DFT results

InGaAl₂O₆ in R3, no. 146, (0001) plane strained biaxially by +0.8%
functional: DFT (LDA)
CBM effective mass: 0.27 m_0

ZrO$_2$ (zirconia) in No. 12, at the lattice parameters of TiO$_2$
functional: optB88-vdW
remark: doubtful: a control may not isolate what it is meant to, or may not be quite as described
CBM effective mass: 1.71 m_0

Y$_3$Sc$_2$In$_3$N$_8$ in No. 8
functional: DFT-PBEsol
CBM effective mass: 0.38 m_0

AlB$_3$N$_4$ in No. 44, under 4.5 GPa
functional: PBE+D3
remark: doubtful
CBM effective mass: 0.76 m_0

Zn$_3$S$_2$Se in No. 156, under 3 GPa
functional: DFT-PBEsol
CBM effective mass: 0.15 m_0

rhombohedral potassium niobate
functional: WC
CBM effective mass: 0.56 m_0

ScYAl$_2$O$_6$ in No. 164, biaxial ε$_∥$ = -1%, (0001) plane
functional: GLLB-SC
CBM effective mass: 0.47 m_0

GeBi$_2$S$_2$Te$_2$ in No. 160
functional: r2SCAN+rVV10
CBM effective mass: 0.19 m_0